Computed values

Sc₃SnP₂ (space group P6₃/mmc) / SevenNet-l3i5 (machine-learned potential) / bulk modulus: 80 GPa
tetragonal thallium indium selenide / PET-OMAD-S (machine-learned potential) / bulk modulus: 28 GPa
SrIrPd (space group Imma) / DFT (r2SCAN) / bulk modulus: 122 GPa
MoMnGaC (space group P3̄m1) / DFT-PBEsol / bulk modulus: 189 GPa
Fe₆NO (space group R3̄) / PET-OMat-S (machine-learned potential) / bulk modulus: 75 GPa
AgFeRh₄Al₂ (space group P4/mmm) / DFT-PBEsol / bulk modulus: 208 GPa
AgCuAl₂S₄ (space group I4̄2m) / PET-MAD-S 1.6 (machine-learned potential) / bulk modulus: 76 GPa
ordered Mo₀.₅W₀.₅Al₅ (space group P312) / DFT (r2SCAN) / bulk modulus: 137 GPa
SnPb2S3 (space group P-3m1) / DFT-PBEsol / bulk modulus: 60 GPa
Ba₂GeTe₃ (space group P3̄m1), on the lattice of Ba2SnTe3 / DFT-PBEsol / bulk modulus: 29 GPa
VCr₅Sn₂ (space group P4̄m2) / MACE-MPA-0 (machine-learned potential) / bulk modulus: 147 GPa
Ba₂Cd₂As₂O (space group I4/mmm) / MACE-MPA-0 (machine-learned potential) / bulk modulus: 46 GPa
Y₂Al₃ (space group Cmcm), on the lattice of Y2Ga3 / DFT-PBEsol / bulk modulus: 77 GPa
Ba2La2ZnW2O12 (space group R-3) / CHGNet 0.3.0 (machine-learned potential) / bulk modulus: 86 GPa
AgCdSbS₄ (space group I4̄), on the lattice of AgCdPS4 / DFT (r2SCAN) / bulk modulus: 36 GPa
Pt₂NiGa (space group P4/mmm) / PET-OMat-S (machine-learned potential) / bulk modulus: 196 GPa